Simulation summary

## oxygen vacancy near the a-SiO₂/a-InGaZnO₄ interface, 1.3 angstroms inside the InGaZnO₄ (amorphous) from interface 1
DFT (r2SCAN) results
remark: one site in one model; one charge is only metastable; the glass itself may hold the carrier; a lower structure may be missing; the same calculation in HSE06 missed its lab check
Fermi level above the amorphous InGaZnO₄ VBM at which charge states +2 and 0 have equal formation energy: 1.86 eV

## O vacancy with added S near the amorphous Al₂O₃/amorphous InGaZnO₄ interface, 5.1 angstroms inside the Al₂O₃ (amorphous) from interface 1
hybrid DFT (HSE06) results
remark: one site in one model; a metastable level; this method missed its lab check
Fermi level above the amorphous InGaZnO₄ VBM at which charge states +3 and +2 have equal formation energy: 0.40 eV
Fermi level above the amorphous InGaZnO₄ VBM at which charge states +2 and +1 have equal formation energy: 2.55 eV
Fermi level above the amorphous InGaZnO₄ VBM at which charge states +1 and 0 have equal formation energy: 1.28 eV